Formula	Space group	Method	Result
Sb2AgTe4	#156	DFT (LDA)	volume 30 Å³ per atom
MgSc5Mn3Ni3	#44	DFT-PBEsol	average DOS within approximately ±0.4 eV of the Fermi level 1.258 states/eV per atom; spin polarization near the Fermi level -51.40 %; highest spin magnetic moment among all atomic sites 2.975 Bohr magnetons